First-principles data

formula & space group & case & theory & remark & result \\
\hline
gaseous Nb(OH)2⁻ & - & triplet, anion of: dihydroxoniobium & ωB97X-D3(BJ) & - & zero point energy (ZPE) 0.655 eV; lowest harmonic vibrational wavenumber 19 cm⁻¹; highest harmonic vibrational frequency 4059 cm⁻¹ \\
VSi$_{2}$ & P6$_{2}$22 & free-standing wire, 0.48 nm across and running along [0001],, modeled as a periodic V$_{3}$Si$_{6}$ cell of 9 atoms & RPBE on rescaled r²SCAN geometries & not checked against measurements; partly reconstructed from the ideal cut & energy per atom relative to the bulk crystal at 0 K 1.207 eV per atom; (E − E$_{bulk}$)/A at 0 K (A the nominal surface area) 1.80 J m⁻² \\
I adsorbed on clean Ag(111), coverage 6.9 nm⁻² & - & reaction 1/2 I2(g) → I(surface), 0.86 nm² supercell & rev-vdW-DF2//r²SCAN+rVV10 & r2SCAN+rVV10 missed its lab check; a rebuilt layer, which a real surface needn't reach & mean ΔE$_{rxn}$ from zero up to this coverage -1.16 eV; mean energy of reaction for raising the coverage from 4.6 per nm² to this value -0.35 eV \\
Zr2CuGe4 & Cmcm & r2SCAN structure, axes c < a < b & r²SCAN with spin–orbit coupling & - & ⟨v$_{F}$⟩ 5.82 ×10⁵ m/s \\
bare cubic TaN(100), distorted & - & reaction BuPO3H2 → O2P(OH)Bu* + H* (by O-H scission, with the H going to the surface's N; BuPO3H2 = butylphosphonic acid), 1.54 nm² supercell, gas pressure 10 Pa & transition-state theory on rev-vdW-DF2//r²SCAN+rVV10 & this method missed its lab check on sticking probabilities; a structure isn't fully relaxed; an upper limit; its electronic state is in doubt; no saddle was found; the adsorbed molecule has all but reacted; the ideal slab's distortion is peculiar to this cell & log10(net TOF / s⁻¹) at 150 °C, without competing reactions 4.3; log10(net TOF / s⁻¹) at 250 °C, without competing reactions 4.3; log10(net TOF / s⁻¹) at 350 °C, without competing reactions 4.3; log10(net TOF / s⁻¹) at 450 °C, without competing reactions 4.1 \\
freestanding HfO$_{2}$ membrane with (001) faces and 6 cation layers, derived from the polar oIII polymorph (Pca2_1) & - & polar axis ∥ c, H$_{2}$O coverage of 3 per 26 Å² cell on each face, face signs from as-cut P & r²SCAN+rVV10 & not checked against measurements; the film left that phase as it relaxed, and what it became depends on the search & cation-plane spacing d(1–2), numbered inwards from the face at the positive end of the polarisation 2.296 Å; cation-plane spacing d(2–3), numbered inwards from the face at the positive end of the polarisation 2.818 Å; cation-plane spacing d(3–4), numbered inwards from the face at the positive end of the polarisation 2.296 Å; cation-plane spacing d(4–5), numbered inwards from the face at the positive end of the polarisation 2.822 Å; cation-plane spacing d(5–6), numbered inwards from the face at the positive end of the polarisation 2.307 Å \\
cubic GaAs & - & arsenic-site silicon, charge -1, atom: Ga with 1 Si at 2.37 Å and 3 As at 2.47 Å, 2.4 Å from the defect & PBEsol ΔSCF on r²SCAN geometries & such values missed their lab check, which had only other elements; one k-point can split like atoms by about 0.3 eV & Ga 2p core-electron binding energy shift (ΔCEBE) relative to the pristine lattice -0.55 eV \\
(2×1)-reconstructed Si(100) surface with one Si–NH$_{2}$ and one Si–H per dimer, all Si–NH$_{2}$ on the same side of the row & - & O atom (in ClMoO2; bonded to Mo; one of 2 alike) of the adsorbed product of the step N-H* + MoO2Cl2 → N-MoO2Cl* + HCl, surface coverage 0.85 nm⁻² & r²SCAN ΔSCF on r²SCAN+rVV10 geometries & not checked against measurements; the product may have lower forms; less sure, as electrons probably drifted into a level that the hole pulls down & O 1s core-level shift (CLS) from the line of O bound to Mo in gas-phase MoO$_{2}$Cl$_{2}$ -3.36 eV; core-hole screening part of the O 1s CLS relative to O bonded to Mo in an isolated MoO$_{2}$Cl$_{2}$ molecule -1.94 eV \\
N in place of one Si atom 4.9 Å below the Ni/Si-terminated NiSi(111) surface & - & axes b < a < c & RPBE on rescaled rev-vdW-DF2 geometries & the same calculation in rev-vdW-DF2 missed its lab check on pure metals & E$_{form}$(N_Si) with respect to NH$_{3}$(g) − 3/2 H$_{2}$(g) and solid Si 4.10 eV \\
InGaZnO$_{4}$ in the amorphous state & - & O atom (bonded to 3 In and 1 Zn at 1.98 to 2.16 Å), sample 1, generated by quenching, no defect introduced & HSE06 on r²SCAN geometries & such values missed their lab check; a learned potential made the glass & ¹⁷O quadrupole coupling constant (C_Q) -2.42 MHz \\
scission by HF(aq) with HCl(aq) of the Si–N bond in the Si(NHSiH$_{3}$)$_{3}$-NH$_{2}$ cluster model of SiN_x & - & 1 M pre-complexed etchant, +3 explicit H2O, associative route & r²SCAN-D4/SMD//B3LYP-D4 & this method missed its lab check; ωB97M-V's Si-N barriers are far below those from measured etch rates & activation free energy at 25 °C (largest rise from the reactants or any earlier minimum) 40.2 kJ mol⁻¹; log10 of the Eyring rate constant per bond (s⁻¹) at 25 °C and 1 M preassociated etchant 5.7 \\
amorphous Ga-Zn mixed oxide with a molar Ga-to-Zn ratio of 2:1 & - & Ga atom (neighbours O at 1.83, 1.84 and 1.88 Å; H at 1.56 Å; nearest metal Ga at 2.96 Å; 1.56 Å from the defect) at interstitial H (charge -1; as H on metal; nearest metals Ga at 1.6 Å, Ga at 2.1 Å, Ga at 2.9 Å, Zn at 3.1 Å and Zn at 3.2 Å) & r²SCAN ΔSCF & not checked against measurements; a learned potential made the glass; usually not the lowest form at this charge; includes a lasting rearrangement of the glass; without the cell's charged background, about 0.2 eV higher per unit of positive charge & Ga 2p core-level binding energy shift relative to the Ga average in the defect-free film -0.44 eV \\
amorphous In-Zn mixed oxide with a molar In-to-Zn ratio of 1:1 & - & O atom (bonded to 2 In and 3 Zn; 3.60 Å from the defect) at interstitial H (charge -1; as a hydroxyl; nearest metals Zn at 2.0 Å, In at 2.4 Å, In at 2.7 Å, In at 2.7 Å and In at 3.0 Å) & DFT (r2SCAN) & not checked against measurements; a learned potential made the glass; metals trap two of the electrons, and in HSE06 such forms are almost never as stable as charge +1; without the cell's charged background, about 0.2 eV higher per unit of positive charge; with the core hole its sign may differ & initial-state contribution to the O 1s binding energy shift from the average over O atoms in the defect-free film 0.34 eV; O 1s binding energy shift without final-state effects, relative to the same atom in the absence of the defect 0.24 eV \\
gaseous IrMeCl3 & - & name: trichloro(methyl)iridium & PBE0-D3(BJ)//ωB97X-D3(BJ) & not checked against measurements & vertical ionization energy 9.16 eV; adiabatic ionisation energy 8.78 eV; vertical electron affinity 2.88 eV \\
N vacancy at the 180° domain wall on (21-30) in wurtzite AlN & - & defect of charge +1, one per 82 Å² of domain wall, +2% biaxial strain at right angles to the polar axis, IDB* advancing by moving its pre-existing kinks (one every 2½ cells) & LDA on r²SCAN+rVV10 geometries & not checked against measurements; uncorrected for its images' field, which can attract the wall & E$_{a}$ for the wall step through the defect, easier direction 0.435 eV; activation energy for the domain wall to step through the defect (harder direction) 0.436 eV; ΔE$_{barrier}$ for the DW to pass the defect, overall, easier direction 0.958 eV; maximum cumulative energy rise as the domain wall passes the defect, harder direction 0.981 eV \\
amorphous SiO$_{2}$ with 4.1 OH/nm² & - & reaction [C5H15N2Si]* + Ru(tmm)(CO)3 → [C5H15N2Si]Ru(tmm)(CO)2* + CO (Ru(tmm)(CO)3 = tricarbonyl(trimethylenemethane)ruthenium) at a full inhibitor layer of tris(dimethylamino)(methyl)silane (bound by SiMe(NMe2)3 + H* → SiC5H15N2* + C2H7N; 1.4 per nm²), surface cell area 1.45 nm² & r²SCAN+rVV10 & not checked against measurements; one patch of a glass that a learned potential made; the slab has a lower form & reaction energy to the adsorbed products, relative to the separated reactants 0.59 eV; ΔE, separated reactants → separated products 0.80 eV \\
an O vacancy with 2 N in place of 2 O beside it near the interface of amorphous SiO2 on amorphous InGaZnO4 & - & 0.8 Å into the amorphous InGaZnO4 from interface 1 & HISS & one site in one model; shallow levels aren't counted; includes a wider rearrangement of the stack & most stable defect charge state with the Fermi energy at the amorphous InGaZnO$_{4}$ valence-band edge 4 e; defect charge state with the Fermi level at the conduction band edge of amorphous InGaZnO$_{4}$ 0.00 e \\
amorphous Ta$_{2}$O$_{5}$ with 4.7 OH/nm² & - & butanethiol adsorbed, 1.27 nm² supercell, gas pressure 10 Pa & transition-state theory on HSE06-D3(BJ)//r²SCAN+rVV10 & not checked against measurements; one patch of a glass that a learned potential made; the slab has a lower form & log10 of the equilibrium site occupancy (fraction of sites) by the intact molecule at 250 °C, neglecting reactions -1.7 \\
CH$_{3}$F adsorbed on Ir(111)-(2×2)-O with 0.25 ML O in fcc hollows & - & molecular adsorption, coverage 0.98 nm⁻² & vdW-DF2 & not checked against measurements & adsorption energy, negative when adsorption is favourable -0.33 eV \\
N–Cu pair (neutral atoms, isolated) & - & lowest-energy electronic solution found, vs. two non-interacting atoms & scalar-relativistic MP2 & not checked against measurements & pair potential V(r) at r = 0.4 Å 817.6 eV; pair potential V(r) at r = 0.45 Å 571.6 eV; pair potential V(r) at r = 0.5 Å 402.7 eV; pair potential V(r) at r = 0.6 Å 209.9 eV; pair potential V(r) at r = 0.7 Å 116.9 eV; pair potential V(r) at r = 0.8 Å 68.24 eV \\
reaction SiH2Cl2* → SiH2Cl* + Cl* on Si-terminated CoSi2(111) precovered with 6.3 CH2CHCH2 per nm² & - & supercell area of 1.12 nm² & harmonic transition-state theory on optB88-vdW//rev-vdW-DF2 & the same calculation in rev-vdW-DF2 missed its lab check on clean surfaces' barriers; the surface itself rearranges; the layer rearranges into a higher form than its reference, and a lower one may exist; the search may have missed a lower arrangement of the layer; only an estimate, as no saddle converged & log₁₀ of the forward rate constant k$_{f}$ (s⁻¹) at 200 °C -63.9; log₁₀ of the forward rate constant k$_{f}$ (s⁻¹) at 300 °C -50.9; log₁₀ of the forward rate constant k$_{f}$ (s⁻¹) at 400 °C -41.7; log10 of the reverse reaction rate per site in s⁻¹ at unit coverages and 300 °C -43.7 \\
gaseous SnCl3(SMe) & - & name: trichloro(methanethiolato)tin & binary-encounter-Bethe (BEB) theory on Hartree-Fock orbitals with an ωB97M-V threshold & not checked against measurements & maximum total ionisation cross section by electron impact 18.2 Å²; electron energy at which the ionization cross section peaks 69 eV \\
ligand substitution in water (C$_{2}$O$_{4}$²⁻ + [Bi(H$_{2}$O)$_{8}$]³⁺ ⇌ [Bi(C$_{2}$O$_{4}$)(H$_{2}$O)$_{6}$]⁺ + 2 H$_{2}$O) & - & ligand, in any protonation state: oxalate & ωB97M-V/SMD//B3LYP-D4 with 12 explicit outer waters plus a DLPNO-CCSD(T) correction found without them & the same calculation in ωB97M-V/SMD missed its lab check; the method's mean absolute error on like measurements is 2.3 log units & decadic logarithm of the complexation constant at 25 °C 17.0 \\
gaseous TaF4(NCO) & - & name: tetrafluoro(isocyanato)tantalum & binary-encounter-Bethe (BEB) theory on Hartree-Fock orbitals with an ωB97M-V threshold & not checked against measurements; Hartree-Fock's electronic state may differ from DFT's & maximum total ionisation cross section by electron impact 10.4 Å²; electron energy at which the ionization cross section peaks 116 eV \\
Si dangling bond (backed by three O) with added F near the interface of SiO2 on Si(001) (model 4) & - & z = 3.3 Å into amorphous SiO$_{2}$, with z = 0 at interface 1 & DFT (r2SCAN) & one site in one model; its depth differs with its charge; the site was built around H, so may be tight; a lower structure may be missing; not checked against measurements & ΔE$_{pass}$ (molecular F$_{2}$ reference, E$_{F}$ at Si midgap, negative if exothermic) -6.10 eV; passivation energy with HF, releasing 1/2 H$_{2}$ (negative if exothermic, Fermi level at Si midgap) -3.28 eV \\
gas-phase dissociative ionization e⁻ + GeH2(PMe3) → GeH(PMe3)⁺ + H + 2 e⁻ & - & - & PBE0-D3(BJ)//ωB97X-D3(BJ) & not checked against measurements & thermochemical threshold at 0 K 8.98 eV \\
atomic silicon adsorbed on the Si-terminated (10-11) surface of NbSi$_{2}$ in the C40 structure & - & surface atoms displaced to the lowest-energy structure found in the as-cut cell & DFT-PBEsol & the same calculation in r2SCAN missed its lab check on pure metals' adatoms; this form of the face wouldn't be stable in equilibrium & migration energy along [010] 0.46 eV \\
amorphous multicomponent oxide with In, Ga and Zn cations in a mole ratio of 1:3:2 & - & Zn atom (bonded to 5 O; 3.56 Å from the defect) at an O vacancy (charge +2; the missing O was bonded to 1 In, 1 Ga and 2 Zn; nearest metals In at 2.4 Å, Zn at 2.5 Å, Zn at 2.8 Å, Ga at 3.0 Å and Ga at 3.3 Å) & DFT (r2SCAN) & not checked against measurements; a learned potential made the glass; without the cell's charged background, about 0.2 eV higher per unit of positive charge; with the core hole its sign may differ & initial-state contribution to the Zn 1s binding energy shift from the average over Zn atoms in the defect-free film -0.14 eV; Zn 1s binding energy shift without final-state effects, relative to the same atom in the absence of the defect 0.02 eV \\
the reaction COH* → CO* + H* on N/Ti-terminated TiN(100) & - & - & rev-vdW-DF2 & not checked against measurements & reaction energy relative to isolated adsorbed species, without coadsorbate interactions -0.77 eV \\
hydroxylated α-Al$_{2}$O$_{3}$(0001) slab bearing 15.3 bridging OH per square nanometer of surface & - & gain peak (mostly the O-H stretch of OH bonded to Hf) in the infrared difference spectrum (after less before, reacting groups only, field normal to the surface, 20 cm-1 line width) of the step O-HfCl3* + H2O → O-HfCl2(OH)* + HCl (earlier: HfCl4 binds at O-H and loses Cl as HCl), 1.4 nm² surface cell & r²SCAN+rVV10 & not checked against measurements; the product may have lower forms & IR intensity increase ΔI per cell, as one line of the same peak height 43 km/mol \\
Ru(PhEt)(chd) adsorbed on Ru(0001) precovered with 7.5 NH per nm² & - & 1.59 nm² cell, PhEt: ethylbenzene, chd: 1,3-cyclohexadiene & r²SCAN+rVV10//rev-vdW-DF2 & the same calculation in rev-vdW-DF2 missed its lab check on clean surfaces; it binds differently on the clean surface & change in E$_{ads}$ with respect to the pristine surface (positive = less strongly bound) 1.18 eV \\
the aqueous oxidation of the Si-Ge bond of Si(OH)3-GeH3 (a cluster model of SiGe) by peracetic acid & - & 3 further explicit waters, etchant at 1 mol/L, an alternative to the lowest path found, one-step oxidation & ωB97M-V/SMD//B3LYP-D4 & this method missed its lab check; ωB97M-V's barriers for Ge and SiGe are far above those from measured etch rates & activation free energy at 25 °C (largest rise from the reactants or any earlier minimum) 92.3 kJ mol⁻¹ \\